Calculated properties

Br atom elimination from ZnFBr upon gas-phase electron capture to leave the ZnF⁻ anion by r2SCAN-D4//ωB97X-D3(BJ) (remark: not checked against measurements) => thermochemical threshold E_th(0 K) 1.97 eV
gas-phase dissociative electron attachment e⁻ + InMe2(SH) → InMe(SH) + CH3⁻ by r2SCAN-D4//ωB97X-D3(BJ) (remark: not checked against measurements) => thermochemical threshold E_th(0 K) 2.52 eV
dissociative electron ionisation of an isolated Ru(CO)2(N2) molecule into Ru(CO)(N2)⁺, neutral CO and 2 outgoing electrons by PBE0-D3(BJ)//ωB97X-D3(BJ) (remark: not checked against measurements) => thermochemical threshold E_th(0 K) 9.33 eV
dissociative attachment (e + BiS → Bi + S⁻, gas phase) by r2SCAN-D4//ωB97X-D3(BJ) (remark: not checked against measurements) => thermochemical threshold E_th(0 K) 1.25 eV